Pm-3m CsPbBr3(100) on P-4m2 AlGaAs2(100) [zincblende (110)]; r2SCAN+rVV10 with HSE06 band edges (remark: this method missed its lab check); conduction offset (film less substrate) -1.37 eV
MoNiAsO in Pmmn; r2SCAN; nearest neighbours (Mo–O) 2.09 Å; nearest neighbours (Ni–As) 2.23 Å
AgInTeSe in Cc; GW (G0W0 from r2SCAN); computed least direct gap 1.06 eV; computed band gap with spin-orbit coupling 0.96 eV; computed least direct gap with spin-orbit coupling 0.96 eV
BiIrSe in P213, Se vacancy; DD-RSH-CAM; transition level above valence band (+2/+1) 0.13 eV; transition level below conduction band (+2/+1) 0.87 eV; transition level above valence band (+1/0) 0.16 eV; transition level below conduction band (+1/0) 0.84 eV
mikasaite (Fe2(SO4)3), for T = 300 K; r2SCAN+U; four phonon percent of heat carrying phonons scattering 15; tunnelling percent of conductivity 30
Ba3Sr4Ag intermetallic in P4/mmm; r2SCAN; field gradient Vzz (Ag) 2.09 ×10²¹ V/m²; field gradient's asymmetry (Ag) 0.05
NbCrB4 in P6/mmm; r2SCAN + spin-orbit coupling; orbital moments (spins along c, Cr) -0.001 μB; orbital moments (spins along a, Cr) -0.013 μB
chalcopyrite CuAlS2 in I-42d, Gd on Cu's site; r2SCAN with HSE06 band edges; zero phonon line (hole capture at charge +1) 1.77 eV; relaxation energy (hole capture at charge +1) 0.49 eV; mean phonon energy (hole capture at charge +1) 26 meV; emission peak if radiative (hole capture at charge +1) 1.28 eV; emission width at 300 K (hole capture at charge +1) 0.39 eV
mercury cadmium oxide HgCdO2 in C2/m, oxygen-site fluorine, assuming phase equilibrium with the bulk decomposition products; r2SCAN with HSE06 band edges (remark: further charges may be stable; The perfect crystal gains by a distortion that a defect or a carrier set off in another calculation, so it is probably unstable at 0 K, and these numbers are for the undistorted form); formation energy with Fermi level in mid gap 0.48 eV
GaN with an amorphous Ti0.7Ta0.3O1.56N0.39 overlayer; r2SCAN (remark: a learned potential made the glass); insulator density 4.847 g/cm³; insulator's optical permittivity 5.199
lithium neptunium chloride LiNpCl6 in R-3; r2SCAN+rVV10; computed band gap with spin-orbit coupling 0.74 eV
wurtsalt ZnZrN2, nitrogen on the zinc site, assuming phase equilibrium with the bulk decomposition products; r2SCAN with HSE06 band edges; formation energy with Fermi level at valence band top (charge +3) 0.49 eV
C15 MgCu2; BLYP; bulk modulus 82 GPa [lab value: bulk modulus 88 GPa]
copper manganese chromium oxide Cu2MnCr3O8 in R-3m; r2SCAN; Curie temperature 56 K; mean field temperature 69 K; Curie Weiss temperature 68 K; magnon bandwidth 28 meV; spin wave stiffness 80 meV Å²; exchange stiffness 2.4 pJ/m
Y3PdAu2 intermetallic in P4/mmm, 197Au Mössbauer spectroscopy; r2SCAN; quadrupole splitting (Au) -0.08 mm/s; field gradient Vzz (Au) -0.78 ×10²¹ V/m²; field gradient's asymmetry (Au) 0.00
calcium nickel oxide Ca4NiO6 in R-3c, native nickel interstitial; r2SCAN with HSE06 band edges (remark: further charges may be stable); transition level below conduction band (+1/0) 0.49 eV
Sc2CrMn3 intermetallic in P63/mmc; r2SCAN + spin-orbit coupling; orbital moments (spins along a, Sc) -0.002 μB; orbital moments (spins along a, Cr) -0.016 μB; orbital moments (spins along a, Mn) 0.007 μB; orbital moments (spins along [120], Sc) -0.002 μB; orbital moments (spins along [120], Cr) -0.015 μB; orbital moments (spins along [120], Mn) 0.010 μB
amorphous Sb21In7Se72; r2SCAN+rVV10; mean coordination 2.530
cesium sodium molybdenum bromide Cs2NaMoBr6 in Fm-3m; r2SCAN + spin-orbit coupling; magnetic anisotropy constant -0.0014 MJ/m³; magnetic anisotropy energy -0.0028 meV per magnetic atom
ML Bi2Te3 in contact with RhTe2; r2SCAN+rVV10 with HSE06 band edges (remark: this method failed a lab check: a barrier's change between two contacts, against spectra); electron barrier -0.374 eV; hole barrier 0.812 eV
Sr5Sn2Bi intermetallic in I4/mcm; r2SCAN; energy above hull 0.0 meV/atom; cohesive energy 3.10 eV/atom; density 4.86 g/cm³; formation energy with spin-orbit coupling -0.870 eV/atom
1T-HfS2 in P-3m1; r2SCAN + spin-orbit coupling (remark: The undoped crystal's own electrons and holes change the coefficient by 10 μV/K or more up to 10¹⁸ per cm³ at 900 K, and the second set's often at heavier doping and lower temperature too. Those values hang on the gap, and on giving electrons and holes the same relaxation time. r2SCAN usually makes a gap too narrow. HSE06 gives these bands a gap of 1.84 eV); undoped Seebeck coefficient (600 K) -164 μV/K
scandium tungsten nitride ScWN3 in R3c, nitrogen on the tungsten site, assuming phase equilibrium with the bulk decomposition products; r2SCAN with HSE06 band edges; formation energy with Fermi level at valence band top (charge +2) 2.03 eV; formation energy with Fermi level at valence band top (charge +1) 3.24 eV; formation energy with Fermi level at valence band top (charge -3) 10.46 eV
Pd4AgAu4 intermetallic in I4/mmm; r2SCAN; field gradient Vzz (Pd) -0.07 ×10²¹ V/m²; field gradient's asymmetry (Pd) 0.52; quadrupole coupling size (Pd) 1.19 MHz; highest NQR line (Pd) 0.340 MHz